Simulation summary

| Crystal | Symmetry | Case | Functional | Result | lab value |
|---|---|---|---|---|---|
| BeCsCl3(110) surface | C2/m | 20.9 Å thin film | HSE12 | calculated band gap 6.91 eV | - |
| NbHfN2 | Pbcm | neutral N vacancy (VN) (next to 4 Hf and 2 Nb), simulation box of 32 atoms | r2SCAN+SOC | density of states within about 0.4 eV of the Fermi level 0.314 states/eV per atom | - |
| B19 RhMo(001) surface | Pmma | 14.3 Å thin film | DFT-HSE06 | calculated band gap 0.00 eV | bulk RhMo (phase not stated): band gap = 0 eV (a metal, no gap) |
| Sn3Mn2O8 | C2/m | - | DFT-HSE06 | calculated widest gap near the Fermi level 1.928 eV; calculated gap between filled and empty levels 1.928 eV; largest spin moment on one atom 4.340 μB | - |
| CaZr4Zn5 | P4/mmm | - | DFT-r2SCAN | density of states within about 0.2 eV of the Fermi level 0.353 states/eV per atom | - |
| Fe5Sb2As2 | Imm2 | - | PET-OMat-S (machine-learned potential) | volume 15.5 Å³/atom | - |
| PtKF6 | R-3 | - | DFT (LDA) | density of states within about 0.2 eV of the Fermi level 1.188 states/eV per atom | - |
| Ba2Mg6Ga3 | P31m | Pb substituting for Ga, 1 in 9 | DFT-r2SCAN | lattice constant a 8.700 Å; lattice constant c 4.678 Å; mean distance from the doped site to its 5 nearest neighbours 2.985 Å; change in volume per atom 1.217 % | - |